low-cristobalite SiO₂(101) (single-silanol coverage: 4.9 nm⁻²), band of the bend of CH bonded to two C and Hf (mixed with the C-C stretch of CH bonded to two C and Hf; the 2nd highest in wavenumber of 7 such; 2 modes per cell) at the reacting site after the step O-H* + Hf(MeCp)2Me(OMe) → O-Hf(MeCp)Me(OMe)* + MeCpH, computational cell 1.6 nm² in area; DFT-PBEsol (remark: not checked against measurements; the product may have lower forms; rough, from few k-points); per-cell infrared absorption intensity summed over x and y in the surface plane: 2.2 km/mol